First-principles data

Task: estimate the PBEsol result for Ir$_{4}$Rh$_{4}$Mg in I4/mmm.
Answer: ρ 15.93 g/cm³ and DOS at E$_{F}$ 1.12 per eV per atom